## 4H-SiC, (Sc_Si + C_i) complex, 4H polytype, charge -2, spin 1/2, on the quasi-cubic site of Si, about Cs symmetry, nucleus: C with 4 Si at 1.86 to 1.94 Å, 2.69 Å from the atom with the most spin, mean of 2 alike
HSE06 results
isotropic ¹³C hyperfine coupling a: 37.3 MHz
axial ¹³C hyperfine coupling b (A∥ = a + 2b): 2.74 MHz
net spin on the atom (in its Voronoi cell): 0.032 electrons
net s spin on the atom (in its PAW sphere): 0.005 electrons
net p spin on the atom (in its PAW sphere): 0.015 electrons

## cubic diamond (C), (Mg_C + O_C) complex, charge 0, spin 1, about Cs symmetry, nucleus: C with 4 C at 1.53 to 1.55 Å, 6.13 Å from the atom with the most spin, mean of 2 alike
HSE06 results
remark: the ground state is unsure
isotropic ¹³C hyperfine coupling a: 12.4 MHz
axial ¹³C hyperfine coupling b (A∥ = a + 2b): 2.41 MHz
net spin on the atom (in its Voronoi cell): 0.035 electrons
net s spin on the atom (in its PAW sphere): 0.004 electrons
net p spin on the atom (in its PAW sphere): 0.023 electrons